Crystal; Symmetry; Theory; Remark; Result
gamma′-CFe₄; No. 221; r²SCAN; -; "max. atomic moment 3.20 μB; saturation magnetization 2.25 T; magnitude of the spin polarisation of the Fermi-level density of states 66 %"
As₂Ba₃Mn₂Te₂; No. 139; r²SCAN; -; "max. atomic moment 3.97 μB; saturation magnetization 0.00 T; FM stabilisation energy against the most favourable competing order -430.8 meV per magnetic atom"
Ni₃O₁₀Pr₄; No. 139; r2SCAN+U; "4f moments left out; the magnetic order is undecided"; "max. atomic moment 1.39 μB; saturation magnetization 0.23 T; magnitude of the spin polarisation of the Fermi-level density of states 100 %; FM stabilisation energy against the most favourable competing order 0.0 meV per magnetic atom"
NiO₆ScSr₃; No. 15; r2SCAN+U; -; "max. atomic moment 0.97 μB; saturation magnetization 0.08 T; FM stabilisation energy against the most favourable competing order 1 meV per magnetic atom"